| compound | space group | system | theory | remark | result | experiment |
|---|---|---|---|---|---|---|
| B2 NiAl | Pm-3m | (110) surface, 6.1 Å film | revPBE | - | DOS near EF (about ±0.2 eV) 0.554 states/eV per atom | - |
| ZrTiCoSi2 | I-4m2, #119 | niobium dopant on a zirconium site, 1 in 5 | DFT (PBEsol) | - | DOS near EF (about ±0.4 eV) 0.889 states/eV per atom; spin polarisation near the Fermi level 16.15 %; M_tot per cell 5.198 μB; largest single-site spin moment (m_max) 0.637 μB | - |
| GeSiO4 | C2221 | neutral O vacancy (site 2 of 2), 24-atom cell | HSE06@PBE | - | calculated width of the largest electronic gap close to EF 5.956 eV; calculated energy gap between occupied and unoccupied states 5.956 eV | - |
| Sc6GaTe2 | P-62m, #189 | neutral vacant scandium site (12-fold site), 27-atom cell, from the pure elements | DFT (PBEsol) | - | defect formation enthalpy ΔHf 1.5 eV | - |
| CaMn2P2 | P-3m1, #164 | - | DFT (PBEsol) | - | total magnetic moment per atom 0.7 Bohr magnetons per atom | - |
| Hf4CN2 | I4/mmm | - | PET-OMat-S (machine-learned potential) | without LO-TO splitting | ω_max(Γ) 642 cm-1 | - |
| ScTaAlGaSi2 | C2, #5 | - | DFT (PBE) | - | DOS near EF (about ±0.4 eV) 0.641 states/eV per atom; alloy formation enthalpy from the C2 parent compounds ScTaGa2Si2 and ScTaAl2Si2 2.527 meV/atom | - |
| rock-salt NaCl(110) surface | Fm-3m, #225 | 6.0 Å film | DFT (r2SCAN) | doubtful: it includes the strain energy of another functional's geometry | surface energy per unit area 0.4 J/m^2 | NaCl (Fm-3m): surface energy 0.3 J/m² (in air, splitting) |
| Ga5InN6 | P3m1, #156 | neutral vacant nitrogen site (site 5 of 6), 48-atom cell | r2SCAN+D4 | doubtful | M_tot per cell 0.500 μB; largest single-site spin moment (m_max) 0.016 μB | - |
| ordered W0.5Mo0.5(010) surface | Imma, #74 | 6.7 Å film | DFT (PBEsol) | - | DOS near EF (about ±0.2 eV) 0.833 states/eV per atom | - |
| V2MnCo | P4/mmm, #123 | - | MACE-MPA-0 (machine-learned potential) | - | ΔHf -0.2 eV per atom | - |
| MgS | P6_3mc, #186 | copper dopant on a magnesium site (site 1 of 2), 1 in 16 | MACE-MPA-0 (machine-learned potential) | - | ΔE_sub 2.9 eV | - |